Calculated properties

r2SCAN meta-GGA predicts that $\mathrm{V_{Li}}^{0}$ (site 3 of 3) in LuLi$_3$Br$_6$ in C2, no. 5 (supercell of 30 atoms) has a calculated maximum bandgap in the neighbourhood of the Fermi energy of 5.016 eV and a calculated energy separation between the highest filled and lowest empty states of 0.000 eV.
DFT (PBEsol) gives HfSi$_2$ in P6$_2$22, no. 180 a calculated band-gap energy of 0.00 eV. Experimentally, HfSi2 (Cmcm) has a band gap of 0 eV (metallic, no gap).
mBEEF gives $\mathrm{Ir_{Co}}$ in HfCo$_2$Si$_2$ in I4/mmm, no. 139 (1/10 substitution) (remark: doubtful: it includes the strain energy of another functional's geometry) a ΔE$_{sub}$ of -0.33 eV.
HSE06 hybrid DFT gives In$_5$ZnMg$_4$ in P-1, no. 2 (remark: doubtful) a N(E) within ~0.2 eV of E$_F$ of 0.320 states/eV per atom.
DFT (PBEsol) gives a VTi$_3$(001) slab in Cmcm, no. 63 (thickness t = 8.5 Å) a work function Φ of 4.29 eV.
HSE06 hybrid DFT predicts that a PtHfGe(001) slab in Pnma, no. 62 (thickness t = 19.1 Å) has a work function Φ of 4.22 eV.
r²SCAN+SOC gives a SnPd$_3$(100) slab in I4/mmm, no. 139 (thickness t = 8.1 Å) (remark: doubtful: it includes the strain energy of another functional's geometry) a surface energy of 1.40 J/m^2.
r2SCAN meta-GGA predicts that a neutral Ta vacancy (site 2 of 3) in Ta6Nb2CN3 in P2/m (24-atom cell, from the pure elements) has a ΔE$_f$ of 2.59 eV.
r2SCAN meta-GGA predicts that Cs2ZnCl2F3 in No. 65 has a ΔH$_f$ of -2.20 eV/atom.
r2SCAN meta-GGA gives Ni$_3$BaGe$_2$ in P6$_3$/mmc, no. 194 a N(E) within ~0.4 eV of E$_F$ of 0.612 states/eV per atom.
SevenNet-l3i5+D3(BJ) (machine-learned potential) gives In$_5$P$_3$As$_2$ in C2, no. 5 a G$_H$ of 29.78 GPa, a VRH-averaged elastic modulus E of 77.04 GPa, a Poisson's ratio (Hill) of 0.293, an empirical Vickers hardness estimate of 4.497 GPa, a longitudinal sound velocity v$_l$ (polycrystalline) of 4.486 km s⁻¹ and an isotropic aggregate V$_S$ of 2.426 km s⁻¹.
BLYP+U gives a Mn$_2$As$_2$O$_7$(110) slab in C2/m, no. 12 (thickness t = 15.7 Å) (remark: not the ground state) a largest on-site spin moment of 4.649 μB.
AM05 gives TlKCl$_4$ in I4$_1$/a, no. 88 (remark: doubtful: it includes the strain energy of another functional's geometry) a ΔH$_f$ of -1.11 eV/atom.
optPBE-vdW predicts that an Al$_3$PAs$_2$(100) slab in C2, no. 5 (thickness t = 5.9 Å) (remark: doubtful: it includes the strain energy of another functional's geometry) has a surface energy of 0.98 J/m^2.
r2SCAN meta-GGA gives TaFeRa$_2$O$_6$ in Fm-3m, no. 225 (remark: not the ground state) a largest on-site spin moment of 4.097 μB.
r2SCAN meta-GGA predicts that NbRuO$_4$ in P-42$_1$m, no. 113 has a ΔH$_f$ of -2.12 eV/atom.
r2SCAN meta-GGA gives HgSbAs in P3m1, no. 156 a unit cell dimension a of 3.991 angstrom, a c-axis lattice parameter of 5.963 angstrom, a theoretical density of 8.019 g/cm^3, an average distance from each atom to its closest neighbor of 2.873 angstrom and a separation of the closest pair of atoms of 2.731 angstrom.
DFT-LDA predicts that a CaP$_4$(010) slab in P2$_1$/c, no. 14 (thickness t = 5.2 Å) (remark: doubtful: it includes the strain energy of another functional's geometry) has a surface energy of 0.85 J/m^2.
DFT (PBEsol) gives $\mathrm{Rb_{Sr}}$ in TaTiSr$_2$O$_6$ in Fm-3m, no. 225 (1/8 substitution) a N(E) within ~0.4 eV of E$_F$ of 0.177 states/eV per atom.
r²SCAN+rVV10 gives ZrRu in Cmcm a N(E) within ~0.4 eV of E$_F$ of 0.547 states/eV per atom.
HSE06 hybrid DFT predicts that a Ga$_4$SiO$_8$(110) slab in C2/m, no. 12 (thickness t = 8.5 Å) has an average distance from each atom to its closest neighbor of 1.777 angstrom, a height difference between the highest and lowest nuclei in the film of 7.636 angstrom and a separation of the closest pair of atoms of 1.612 angstrom.
r²SCAN+rVV10 gives $\mathrm{Ti_{Sn}}$ in SnIr in P-3m1, no. 164 (1/18 substitution) a N(E) within ~0.4 eV of E$_F$ of 0.402 states/eV per atom.
optPBE-vdW gives Al$_4$InAs$_4$Sb in Cm, no. 8 an electron effective mass of 0.06 m_e.
HSE06 hybrid DFT gives an Al$_2$Ga$_2$BAs$_5$(11-20) slab in R3m, no. 160 (thickness t = 3.9 Å) a VBM depth below vacuum of 5.84 eV.
HSE06 hybrid DFT predicts that a neutral Hf-on-In antisite in Hf3Zr3In in P63/m (28-atom cell) has a N(E) within ~0.4 eV of E$_F$ of 0.671 states/eV per atom.
BEEF-vdW gives Ti$_4$GeC$_2$P in P-6m2, no. 187 a N(E) within ~0.4 eV of E$_F$ of 0.420 states/eV per atom.
HSE06 hybrid DFT predicts that Fr$_5$BrClI$_3$ in Cm, no. 8 has a mean nearest-neighbour (NN) distance of bromine for a coordination number of 6 of 3.788 angstrom and a mean nearest-neighbour (NN) distance of chlorine for a coordination number of 6 of 3.701 angstrom.
HSE06 hybrid DFT predicts that $\mathrm{Ar_{i}}^{0}$ in Cu$_4$PdSr$_2$Sb$_3$ in P-4m2, no. 115 (supercell of 30 atoms) has a N(E) within ~0.4 eV of E$_F$ of 0.193 states/eV per atom.
r2SCAN meta-GGA predicts that Ge substituting for Sn (site 2 of 2) in SnSi3 in P3m1 (1 in 8) has a N(E) within ~0.4 eV of E$_F$ of 0.065 states/eV per atom.
DFT (PBEsol) predicts that $\mathrm{Cu_{Ga}}$ in SnGa$_2$Au$_5$La in P4/mmm, no. 123 (1/8 substitution) has a ΔE$_{sub}$ of 0.77 eV.
OFR2 predicts that Ga$_3$Al$_3$Co$_5$ in Imm2, no. 44 has a N(E) within ~0.4 eV of E$_F$ of 0.474 states/eV per atom.
DD-RSH-CAM predicts that $\mathrm{V_{O}}^{0}$ in Pd$_3$Na$_2$O$_4$ in Immm, no. 71 (supercell of 36 atoms) has a calculated maximum bandgap in the neighbourhood of the Fermi energy of 2.176 eV and a calculated energy separation between the highest filled and lowest empty states of 2.176 eV.